Compound	Symmetry	System	Method	Formation energy per atom [eV atom⁻¹]
Li2CaO2	P-3m1, trigonal	-	PBE0	-2.33
RhTc2O6	P4_2/mnm, tetragonal	spin polarisation off	r²SCAN	-1.38
L12 MnPt3	-	-	r²SCAN	-0.52
La4Ga3Si3ClF	R3m, rhombohedral	-	r2SCAN+rVV10	-1.42
BaB6C15N3	R32, rhombohedral	-	r²SCAN	-0.36
LiMgAl4V6O16	C222_1, orthorhombic	-	r²SCAN	-2.87
Ga4Nb3O14	P-1, triclinic	-	r²SCAN	-2.37
Sr16Hf7TeO32	Pm, monoclinic	spin polarisation off	PBE0	-3.11
Cd4MnTeSe4	I-4, tetragonal	-	r2SCAN+rVV10	-0.71
La2YO3	P-3m1, trigonal	-	r2SCAN+rVV10	-3.16
Ta5WAs2	P4/mmm, tetragonal	spin polarisation off	r²SCAN	-0.14
Co5B2As	I4/mcm	-	r²SCAN	-0.12
Cu3VSe4	I-42m, tetragonal	-	r²SCAN	-0.43
PdPt3Pb4	P63/mmc	-	r²SCAN	-0.31
Ag2SiTe3	Cc, monoclinic	-	HSE06	-0.17
YNi48Rh15	P-6m2, hexagonal	-	r²SCAN	0.02